Simulation summary

the aqueous conversion of [Ge(C4H4O6)(OH)3(H2O)]⁻ (distorted octahedral, singlet, ligand bound by 1 alcohol O and 1 carboxyl O, protonated at alcohol O and carboxyl O) to [Ge(C4H4O6)(OH)3]⁻ (trigonal bipyramidal, singlet, ligand bound by 1 alcohol O and 1 carboxyl O, protonated at alcohol O and carboxyl O) (balanced by liquid water; ligand, in any protonation state: L-tartrate) was studied in ωB97M-V/SMD//B3LYP-D4 with no outer waters (remark: not checked against measurements), where its ΔG° at 25 °C equals -17.7 kJ/mol.
the aqueous conversion of [Co(CH3S)(H2O)5]⁺ (octahedral, quartet, ligand bound by 1 thiol S) to [Co(CH3S)(H2O)3]⁺ (tetrahedral, quartet, ligand bound by 1 thiol S) (balanced by liquid water; ligand, in any protonation state: methanethiolate) was studied in r2SCAN-D4/SMD//B3LYP-D4 with no outer waters (remark: not checked against measurements), where its ΔG° at 25 °C equals 11.4 kJ/mol.
the aqueous conversion of [CeO(H2O)6]²⁺ (pentagonal bipyramidal, singlet) to [CeO(H2O)5]²⁺ (octahedral, singlet) (atom balance closed with H2O(liq)) was studied in PBE0-D3(BJ)/SMD//B3LYP-D4 with no outer waters (remark: not checked against measurements), where its ΔG° at 25 °C equals 5.0 kJ/mol.
Within LC-ωPBE-D3(BJ)/SMD//B3LYP-D4 with no outer waters, the aqueous conversion of [HfCl4(H2O)2] (octahedral, singlet) to [HfCl4(H2O)4] (dodecahedral, singlet) (atom balance closed with H2O(liq)) (remark: not checked against measurements) is found to have a ΔG° at 25 °C of 40.8 kJ/mol.
the aqueous conversion of [Zn(CN)(H2O)5]⁺ (octahedral, singlet, ligand bound by 1 C) to [Zn(CN)(H2O)3]⁺ (tetrahedral, singlet, ligand bound by 1 C) (balanced by liquid water; ligand, in any protonation state: cyanide) was studied in r2SCAN-D4/SMD//B3LYP-D4 with no outer waters (remark: not checked against measurements), where its ΔG° at 25 °C equals 8.0 kJ/mol.
the aqueous conversion of [Hf(SO3)(OH)2(H2O)3] (pentagonal bipyramidal, singlet, ligand bound by 2 O) to [Hf(SO3)(OH)2(H2O)2] (octahedral, singlet, ligand bound by 2 O) (balanced by liquid water; ligand, in any protonation state: sulfite) was studied in PBE0-D3(BJ)/SMD//B3LYP-D4 with no outer waters (remark: not checked against measurements), where its ΔG° at 25 °C equals -9.7 kJ/mol.
Within r2SCAN-D4/SMD//B3LYP-D4 with no outer waters, the aqueous conversion of [Cu(C3H4N2)2(H2O)4]²⁺ (octahedral, doublet, ligand bound by 2 ring N, protonated at ring N ×2) to [Cu(C3H4N2)2(H2O)3]²⁺ (square pyramidal, doublet, ligand bound by 2 ring N, protonated at ring N ×2) (balanced by liquid water; ligand, in any protonation state: imidazole) (remark: not checked against measurements) is found to have a ΔG° at 25 °C of -0.4 kJ/mol.
the aqueous conversion of [Bi(C3H4N2)(OH)(H2O)4]²⁺ (pentagonal pyramidal, singlet, ligand bound by 1 ring N, protonated at ring N) to [Bi(C3H4N2)(OH)(H2O)6]²⁺ (dodecahedral, singlet, ligand bound by 1 ring N, protonated at ring N) (balanced by liquid water; ligand, in any protonation state: pyrazole) was studied in ωB97M-V/SMD//B3LYP-D4 with 12 explicit outer waters and a learned potential's vibrations (remark: not checked against measurements; unsure by about 10 kJ/mol), where its ΔG° at 25 °C equals 6.0 kJ/mol.
the aqueous conversion of [Cu(C7H3NO4)(H2O)2] (square pyramidal, doublet, ligand bound by 2 carboxyl O and 1 ring N) to [Cu(C7H3NO4)(H2O)] (square planar, doublet, ligand bound by 2 carboxyl O and 1 ring N) (balanced by liquid water; ligand, in any protonation state: dipicolinate) was studied in PBE0-D3(BJ)/SMD//B3LYP-D4 with no outer waters (remark: not checked against measurements), where its ΔG° at 25 °C equals 4.1 kJ/mol.
Within PBE0-D3(BJ)/SMD//B3LYP-D4 with no outer waters, the aqueous conversion of [Sc(C3H2O4)(H2O)4]⁺ (octahedral, singlet, ligand bound by 2 carboxyl O) to [Sc(C3H2O4)(H2O)6]⁺ (square antiprismatic, singlet, ligand bound by 2 carboxyl O) (balanced by liquid water; ligand, in any protonation state: malonate) (remark: not checked against measurements) is found to have a ΔG° at 25 °C of 35.8 kJ/mol.
the aqueous conversion of [SrF(H2O)7]⁺ (distorted square antiprismatic, singlet) to [SrF(H2O)6]⁺ (pentagonal bipyramidal, singlet) (atom balance closed with H2O(liq)) was studied in LC-ωPBE-D3(BJ)/SMD//B3LYP-D4 with no outer waters (remark: not checked against measurements), where its ΔG° at 25 °C equals 6.7 kJ/mol.
Within r2SCAN-D4/SMD//B3LYP-D4 with no outer waters, the aqueous conversion of [Fe(C2H3O2)2(H2O)4]⁺ (octahedral, sextet, ligand bound by 2 carboxyl O) to [Fe(C2H3O2)2(H2O)3]⁺ (pentagonal bipyramidal, sextet, ligand bound by 4 carboxyl O) (balanced by liquid water; ligand, in any protonation state: acetate) (remark: not checked against measurements) is found to have a ΔG° at 25 °C of -3.2 kJ/mol.
the aqueous conversion of [Ga(CH3N5)2(OH)2(H2O)2]⁺ (octahedral, singlet, ligand bound by 2 ring N, protonated at ring N ×2) to [Ga(CH3N5)2(OH)2(H2O)]⁺ (trigonal bipyramidal, singlet, ligand bound by 2 ring N, protonated at ring N ×2) (balanced by liquid water; ligand, in any protonation state: 5-aminotetrazolate) was studied in ωB97M-V/SMD//B3LYP-D4 with no outer waters (remark: not checked against measurements), where its ΔG° at 25 °C equals -3.3 kJ/mol.
Within ωB97M-V/SMD//B3LYP-D4 with no outer waters, the aqueous conversion of [La(C2H6O7P2)(H2O)6]⁺ (square antiprismatic, singlet, ligand bound by 2 phosphoryl O, protonated at alcohol O and phosphoryl O ×2) to [La(C2H6O7P2)(H2O)5]⁺ (dodecahedral, singlet, ligand bound by 1 alcohol OH and 2 phosphoryl O, protonated at coordinated alcohol O and phosphoryl O ×2) (balanced by liquid water; ligand, in any protonation state: 1-hydroxyethane-1,1-diphosphonate) (remark: not checked against measurements) is found to have a ΔG° at 25 °C of 6.5 kJ/mol.
the aqueous conversion of [Zn(C2H3O2)2(H2O)4] (octahedral, singlet, ligand bound by 2 carboxyl O) to [Zn(C2H3O2)2(H2O)2] (octahedral, singlet, ligand bound by 4 carboxyl O) (balanced by liquid water; ligand, in any protonation state: acetate) was studied in LC-ωPBE-D3(BJ)/SMD//B3LYP-D4 with no outer waters (remark: not checked against measurements), where its ΔG° at 25 °C equals -15.5 kJ/mol.
the aqueous conversion of [RuOF4(OH)]⁻ (octahedral, singlet) to [RuOF4(OH)]⁻ (octahedral, triplet) was studied in PBE0-D3(BJ)/SMD//B3LYP-D4 with no outer waters (remark: not checked against measurements), where its ΔG° at 25 °C equals 0.3 kJ/mol.
the aqueous conversion of [Co(HO2)2(H2O)3] (trigonal bipyramidal, quartet, ligand bound by 2 O, protonated at O ×2) to [Co(HO2)2(H2O)4] (octahedral, quartet, ligand bound by 2 O, protonated at O ×2) (balanced by liquid water; ligand, in any protonation state: peroxide) was studied in PBE0-D3(BJ)/SMD//B3LYP-D4 with no outer waters (remark: not checked against measurements), where its ΔG° at 25 °C equals 14.2 kJ/mol.
the aqueous conversion of [Hf(C6H5O7)(OH)3]²⁻ (distorted octahedral, singlet, ligand bound by 1 alcohol OH and 2 carboxyl O, protonated at coordinated alcohol O) to [Hf(C6H5O7)(OH)3(H2O)]²⁻ (octahedral, singlet, ligand bound by 1 alcohol O and 1 carboxyl O, protonated at carboxyl O) (balanced by liquid water; ligand, in any protonation state: citrate) was studied in r2SCAN-D4/SMD//B3LYP-D4 with no outer waters (remark: not checked against measurements), where its ΔG° at 25 °C equals 25.3 kJ/mol.
the aqueous conversion of [Hf(C6H5O7)(OH)3]²⁻ (distorted octahedral, singlet, ligand bound by 1 alcohol OH and 2 carboxyl O, protonated at coordinated alcohol O) to [Hf(C6H5O7)(OH)3]²⁻ (octahedral, singlet, ligand bound by 1 alcohol O and 2 carboxyl O, protonated at carboxyl O) (ligand, in any protonation state: citrate) was studied in LC-ωPBE-D3(BJ)/SMD//B3LYP-D4 with no outer waters (remark: not checked against measurements), where its ΔG° at 25 °C equals -1.5 kJ/mol.
the aqueous conversion of [Co(C2HO4)(H2O)5]⁺ (octahedral, quartet, ligand bound by 1 carboxyl O, protonated at carboxyl O) to [Co(C2HO4)(H2O)4]⁺ (octahedral, quartet, ligand bound by 2 carboxyl O, protonated at carboxyl O) (balanced by liquid water; ligand, in any protonation state: oxalate) was studied in LC-ωPBE-D3(BJ)/SMD//B3LYP-D4 with no outer waters (remark: not checked against measurements), where its ΔG° at 25 °C equals -15.5 kJ/mol.
Within PBE0-D3(BJ)/SMD//B3LYP-D4 with no outer waters, the aqueous conversion of [Cd(C2H6O7P2)(H2O)4] (octahedral, singlet, ligand bound by 2 phosphoryl O, protonated at alcohol O and phosphoryl O ×2) to [Cd(C2H6O7P2)(H2O)3] (trigonal bipyramidal, singlet, ligand bound by 2 phosphoryl O, protonated at alcohol O and phosphoryl O ×2) (balanced by liquid water; ligand, in any protonation state: 1-hydroxyethane-1,1-diphosphonate) (remark: not checked against measurements) is found to have a ΔG° at 25 °C of 4.3 kJ/mol.
the aqueous conversion of [WO3(OH)]⁻ (tetrahedral, singlet) to [WO2(OH)3(H2O)]⁻ (octahedral, singlet) (atom balance closed with H2O(liq)) was studied in ωB97M-V/SMD//B3LYP-D4 with no outer waters (remark: not checked against measurements), where its ΔG° at 25 °C equals 30.1 kJ/mol.
the aqueous conversion of [Cu(HPO4)(H2O)4] (square pyramidal, doublet, ligand bound by 1 phosphoryl O, protonated at phosphoryl O) to [Cu(HPO4)(H2O)5] (octahedral, doublet, ligand bound by 1 phosphoryl O, protonated at phosphoryl O) (balanced by liquid water; ligand, in any protonation state: phosphate) was studied in ωB97M-V/SMD//B3LYP-D4 with 12 explicit outer waters and a learned potential's vibrations (remark: not checked against measurements; unsure by about 10 kJ/mol), where its ΔG° at 25 °C equals 9.0 kJ/mol.
the aqueous conversion of [Ce(C2H3O2)(OH)(H2O)5]⁺ (distorted dodecahedral, doublet, ligand bound by 2 carboxyl O) to [Ce(C2H3O2)(OH)(H2O)3]⁺ (pentagonal pyramidal, doublet, ligand bound by 2 carboxyl O) (balanced by liquid water; ligand, in any protonation state: acetate) was studied in LC-ωPBE-D3(BJ)/SMD//B3LYP-D4 with no outer waters (remark: not checked against measurements), where its ΔG° at 25 °C equals -9.5 kJ/mol.